Simulation summary

HSE06-D3(BJ)//r2SCAN+rVV10 with a ωB97M-V cluster correction run on β-Si3N4(0001) with surface group densities of 6.0 nm⁻² for NH2 and 6.0 nm⁻² for NH, etch step (*N)2(*NH)Si(SH) + HF(g) → (*N)2SiF(SH) + *NH2 (HF breaking the Si-N back bond (to *NH)), in-plane cell area of 1.50 nm² (remark: r2SCAN+rVV10 missed its lab check on barriers) finished: Ea (from the adsorbed state) = 2.13 eV, barrier height relative to the separated reactants = 1.44 eV, ΔE‡_rev (from an intermediate) = 0.89 eV
HSE06-D3(BJ)//r2SCAN+rVV10 run on fully strained Si0.5Ge0.5(001)-(2×1) on the Si lattice, Cl-covered, in-plane strain −2.0%, reaction SiCl2(g) + Cl* → SiCl3* (insertion in a surface bond) at a surface Si atom, surface supercell of 2.36 nm² (remark: not checked against measurements; one random arrangement of the alloy) finished: Ea from the adsorbed state = 0.34 eV, transition state energy with respect to the isolated reactants = -0.07 eV, reverse barrier = 1.72 eV, overall kinetic barrier (largest cumulative energy climb between any state and a later one) = 0.34 eV
HSE06-D3(BJ)//r2SCAN+rVV10 run on a-SiO2 slab with 4.1 surface OH per nm², reaction C4H12NSi* + H2 → C4H13NSi + H* at a full inhibitor layer of bis(dimethylamino)dimethylsilane (bound by SiMe2(NMe2)2 + H* → SiC4H12N* + C2H7N; 2.1 per nm²), supercell area of 1.45 nm² (remark: r2SCAN+rVV10 missed its lab check on layers' densities and losses; one patch of a glass that a learned potential made; the slab has a lower form) finished: activation barrier relative to the adsorbed state = 2.58 eV, TS energy relative to separated reactants = 2.49 eV, ΔE, separated reactants → adsorbed products = 0.93 eV, E(separated products) − E(separated reactants) = 1.67 eV, byproduct desorption energy, E_des = 0.75 eV
r2SCAN on r2SCAN+rVV10 geometries run on a-Si:H supercell of composition H12Si108 (hydrogen atomic fraction 10%), reaction Si-Si + H2 → Si-H + H-Si of one molecule with one Si-Si bond, for a typical Si–Si bond of 2.33 Å, with 4 Si neighbors on the attacked atom and 4 on the leaving atom, whose other bonds make angles of 89°, 111° and 134° with this bond (remark: barely checked against measurements; a learned potential made the glass; other bonds change too; probably about 0.2 eV too low, to judge by coupled cluster on molecules) finished: activation energy Ea from the lowest-energy pre-reaction state at the bond = 1.90 eV
r2SCAN+rVV10 run on a-Al2O3 slab with 7.2 surface OH per nm², reaction Ru(cymene)(chd) → Ru(cymene)* + chd (Ru(cymene)(chd) = (1,3-cyclohexadiene)(p-cymene)ruthenium), supercell area of 1.11 nm² (remark: this method missed its lab check on barriers; a lower path may exist; crowded by its periodic images; includes a surface proton's move; one patch of a glass that a learned potential made; the products lie above the transition state; the saddle may be that of another motion; the slab has a lower form) finished: activation barrier relative to the adsorbed state = 1.44 eV
rev-vdW-DF2//r2SCAN+rVV10 run on Si(111) with one H on each top Si atom, etch step (*Si)GeI3 + H(g) → *Si• + GeHI3(g) (H• breaking the last Ge-Si back bond, from the Ge side), cell area 1.15 nm² (remark: r2SCAN+rVV10 missed its lab check on barriers; semilocal DFT tends to lower or remove radicals' barriers) finished: Ea from the adsorbed state = 0.11 eV, TS energy relative to separated reactants = 0.02 eV
RPBE//r2SCAN+rVV10 run on otherwise H-covered Ge(001)-2×1 with its in-plane lattice constant strained by +1.5%, reaction Cl* + H* → HCl(g) (recombinative desorption) at the two atoms of one dimer (Ge-Cl and Ge-H), surface supercell of 2.64 nm² (remark: r2SCAN+rVV10 missed its lab check on barriers; no saddle was found) finished: energy barrier = 1.46 eV
HSE06-D3(BJ)//r2SCAN+rVV10 run on H-covered Si(001)-(2×1) whose reaction site has one C atom directly underneath, reaction PH3(g) + H* → PH2* + H2(g) (exchange with a surface group; the two bonds swap partners) at a surface Si atom, surface supercell of 2.36 nm² (remark: not checked against measurements) finished: Ea from the adsorbed state = 1.99 eV, transition state energy with respect to the isolated reactants = 1.71 eV, reverse barrier from the adsorbed products = 2.09 eV, energetic span δE, max(Ej − Ei) with state j after state i, desorption included = 1.99 eV
rev-vdW-DF2//r2SCAN+rVV10 run on native copper oxide modeled as Cu2O(100) with 5.6 bridging OH nm⁻², reaction MoOCl4 → MoOCl3* + Cl*, supercell area of 1.43 nm² (remark: r2SCAN+rVV10 missed its lab check on barriers; a spin crossing wasn't calculated; an electron probably moves on adsorption) finished: activation barrier relative to the adsorbed state = 0.54 eV
r2SCAN+rVV10 run on bare (100) face of TiN, reaction Ru(dmbd)(CO)3 → Ru(CO)3* + dmbd* (Ru(dmbd)(CO)3 = tricarbonyl(2,3-dimethylbutadiene)ruthenium) at a full inhibitor layer of butanethiol (bound by BuSH → C4H9S* + ½ H2; 5.6 per nm²), less one molecule per cell,, supercell area of 1.78 nm² (remark: not checked against measurements; from a constrained structure, not a true saddle; its electronic state is in doubt; the inhibitors move aside, over an unknown barrier; the reference layer relaxed to a lower form) finished: activation barrier relative to the adsorbed state = 4.78 eV
HSE06-D3(BJ)//r2SCAN+rVV10 run on amorphous Ta2O5 with 4.7 OH per nm², reaction Mo(NMe2)4 → Mo(NMe2)3* + NMe2* (with one of the surface's OH2 pulled off it and onto the Mo in the product's settled form; Mo(NMe2)4 = tetrakis(dimethylamido)molybdenum), 1.27 nm² cell (remark: r2SCAN+rVV10 missed its lab check on barriers; from a constrained structure, not a true saddle; one patch of a glass that a learned potential made; the slab has a lower form) finished: activation barrier relative to the adsorbed state = 0.00 eV, TS energy relative to separated reactants = -1.53 eV
rev-vdW-DF2//r2SCAN+rVV10 run on w-CoO(0001) with a bridging OH density of 5.7 × 10¹⁴ cm⁻² (Co native oxide model), reaction MoOF4 → MoOF3* + F*, supercell area of 1.40 nm² (remark: r2SCAN+rVV10 missed its lab check on barriers; a higher saddle may lie on the way; includes a rearrangement of the surface; other bonds change too; this method nearly closes the oxide's gap) finished: activation barrier relative to the adsorbed state = 0.65 eV